Calculated properties

- KAlP [C2/m, no. 12]: HSE06 calculated smallest direct band-gap energy Eg,dir 1.83 eV, calculated Eg (with SOC) 1.11 eV
- CsRh2As2 [I4/mmm, no. 139]: r2SCAN ratio of absorption cross-section to particle volume for a small sphere suspended in water at wavelengths of 400 to 700 nm 13 μm²/μm³, ratio of absorption cross-section to particle volume for a small sphere suspended in water at wavelengths of 700 to 1350 nm 8.3 μm²/μm³
- LaNiIrGa2 [P4/nmm]: r2SCAN mean imaginary part of the interband dielectric function from 800 to 2500 nm 36
- BaZr4S8 [R-3m, no. 166]: r2SCAN+rVV10 V/N 26.6 Å³/atom